Computed values

Crystal	Case	Method	Remark	Φ$_n$(P away from electrode) − Φ$_n$(P toward electrode) [eV]
shorted metal-ferroelectric-metal structure of Pca2_1 Hf$_{0.5}$Zr$_{0.5}$O$_2$(001) with Ti-terminated TiN(111) as top and bottom electrodes	8 cation planes thick, ordered alloy, rock-salt TiN strained to fit the film, abrupt single-domain model, polarization counted from cubic fluorite, with W in place of all the outermost cations and 1 O added for each outermost cation at its top interface, at the bottom electrode	TASK on r2SCAN+rVV10 geometries	the same calculation in r2SCAN+rVV10 missed its lab check; sensitive to spin; includes any change in the interface's bonding	0.80